Computed values

crystal	space group	system	method	remark	length of the most stretched Be–Te bond at 45% tensile strain [Å]	length of the most stretched Be–Te bond at 47.5% tensile strain [Å]	length of the most stretched Be–Te bond at 50% tensile strain [Å]	length of the most stretched Be–Te bond at 52.5% tensile strain [Å]
BeTe	F-43m	in tension along [100], other stresses relaxed	r²SCAN	past the first instability in r2SCAN	2.824	2.849	2.875	2.895